Relaxed structures from a DFT study of one impact of a neutral 50 eV Ar atom on Si(111), with one H on each top Si atom, after 5.2 exchanges per nm² of H for F; incident along the normal, aimed at a point 0.1 Å from the highest Si atom, on a line that passes 0.10 Å from H 1.5 Å above the top and 0.10 Å from Si at the top

They can include metastable forms, forms that only their symmetry keeps from distorting, and reference structures, such as a clean host or a free molecule. Many lattices were held, and may come from another functional. Learned potentials proposed many of the starting structures, and made any amorphous part.

A slab after an impact (6 F, 11 H and 72 Si atoms, net moment 1 μB), relaxed in r2SCAN with the first 27 atoms held:
89
Lattice="-5.7655 9.9861 0 -5.7655 -9.9861 0 0 0 27.3" pbc="T T F"
H -5.766 -5.548 2
H -7.687 -2.219 2
H -3.844 -2.219 2
H -9.609 1.11 2
H -5.766 1.11 2
H -1.922 1.11 2
H -7.687 4.438 2
H -3.844 4.438 2
H -5.766 7.767 2
Si -5.766 -5.548 3.496
Si -7.687 -2.219 3.496
Si -3.844 -2.219 3.496
Si -9.609 1.11 3.496
Si -5.766 1.11 3.496
Si -1.922 1.11 3.496
Si -7.687 4.438 3.496
Si -3.844 4.438 3.496
Si -5.766 7.767 3.496
Si -3.844 -6.657 4.28
Si -5.766 -3.329 4.28
Si -1.922 -3.329 4.28
Si -7.687 0 4.28
Si -3.844 0 4.28
Si 0 0 4.28
Si -5.766 3.329 4.28
Si -1.922 3.329 4.28
Si -3.844 6.657 4.28
Si -4.174 -2.002 5.932
Si -5.76 -9.958 6.636
Si -7.681 -6.665 6.63
Si -1.951 -3.312 6.648
Si -7.716 0.008 6.62
Si -9.605 3.286 6.63
Si -5.804 3.343 6.631
Si -3.901 6.67 6.627
Si -5.868 -3.481 6.711
Si -3.798 0.184 6.712
Si -3.843 -4.512 7.447
Si -9.626 -1.114 7.448
Si -7.693 2.196 7.449
Si -5.8 5.528 7.448
Si -5.772 -7.752 7.474
Si -7.828 -4.5 7.481
Si -5.822 -1.081 7.466
Si -1.905 -1.072 7.462
Si -3.87 2.37 7.51
Si -5.775 -7.733 9.845
Si -7.73 -4.456 9.814
Si -3.84 -4.456 9.786
Si -5.769 -1.176 9.832
Si -9.625 -1.112 9.803
Si -1.941 -1.108 9.811
Si -7.698 2.186 9.801
Si -5.779 5.533 9.799
Si -3.863 2.213 9.853
Si -5.779 -5.49 10.624
Si -7.731 -2.258 10.614
Si -3.827 -2.269 10.613
Si -9.632 1.103 10.607
Si -5.783 1.055 10.586
Si -1.925 1.109 10.602
Si -7.691 4.405 10.572
Si -3.878 4.427 10.641
Si -5.783 7.757 10.567
Si -7.597 -2.52 12.946
Si -4.001 -2.537 12.94
Si -5.769 0.99 12.941
Si -7.642 4.401 12.921
Si -5.801 7.807 12.912
Si -5.78 -5.02 12.956
Si -9.634 1.135 12.967
Si -1.94 1.134 12.954
Si -3.908 4.419 12.994
Si -7.611 -6.51 13.633
Si -3.925 -6.482 13.635
Si -7.684 -0.186 13.639
Si -3.86 -0.213 13.621
Si -7.692 6.64 13.607
Si -3.902 6.677 13.633
Si -0.025 0.023 13.709
Si -5.782 3.21 13.718
F -7.574 -6.611 15.244
F -3.898 -6.505 15.248
F -7.719 -0.158 15.25
F -3.8 -0.209 15.233
H -0.03 -0.018 15.198
H -5.822 3.208 15.208
F -7.681 6.617 15.224
F -3.926 6.751 15.248
